Simulation summary

Formula & Symmetry & Method & Result \\
\hline
Lu2HfS5 & C2/m & r²SCAN+D4 & modulus of rigidity 23 GPa; elastic modulus (E) 58 GPa \\
orthorhombic CuScHf$_{2}$N$_{4}$ & Cmmm & r²SCAN & modulus of rigidity 135 GPa; elastic modulus (E) 337 GPa \\
monoclinic Mg$_{2}$MnTiN$_{4}$ & P2/m & GGA-PBEsol & modulus of rigidity 160 GPa; elastic modulus (E) 381 GPa \\
cubic Cs$_{6}$Ga$_{12}$Ge$_{13}$Si$_{4}$Sb$_{5}$ & F$\bar{4}$3m & r²SCAN+rVV10 & modulus of rigidity 37 GPa; elastic modulus (E) 89 GPa \\
rhombohedral TaNbAuC & R$\bar{3}$m & r²SCAN & modulus of rigidity 81 GPa; elastic modulus (E) 215 GPa \\
orthorhombic ScNiB$_{4}$ & Cmmm & r²SCAN & modulus of rigidity 156 GPa; elastic modulus (E) 379 GPa \\
monoclinic Nb$_{10}$O$_{23}$ & C2/m & r²SCAN & modulus of rigidity 64 GPa; elastic modulus (E) 174 GPa \\
monoclinic K$_{2}$Li$_{2}$TiO$_{4}$ & P2$_{1}$/c & r²SCAN & modulus of rigidity 19 GPa; elastic modulus (E) 51 GPa \\
orthorhombic Li$_{6}$MgO$_{4}$ & Cmcm & r²SCAN & modulus of rigidity 61 GPa; elastic modulus (E) 147 GPa \\
ScZr2Co4Ge2Si2 & Immm & r²SCAN & modulus of rigidity 101 GPa; elastic modulus (E) 246 GPa \\
monoclinic CuMnS$_{2}$ & C2/m & r²SCAN & modulus of rigidity 20 GPa; elastic modulus (E) 55 GPa \\
MnIn23As8Se23Br & Cm & r²SCAN+rVV10 & modulus of rigidity 16 GPa \\
tetragonal Ra$_{2}$Ba$_{2}$O(O$_{2}$)$_{3}$ & P4/nmm & r²SCAN+rVV10 & modulus of rigidity 38 GPa; elastic modulus (E) 97 GPa \\
tetragonal CsNi$_{2}$Si$_{2}$ & I4/mmm & r²SCAN & modulus of rigidity 12 GPa; elastic modulus (E) 33 GPa \\
TaNbSi & P4/mbm & r²SCAN & modulus of rigidity 116 GPa; elastic modulus (E) 295 GPa \\
hexagonal Co$_{3}$Ir & P6$_{3}$/mmc & r²SCAN & modulus of rigidity 85 GPa; elastic modulus (E) 228 GPa \\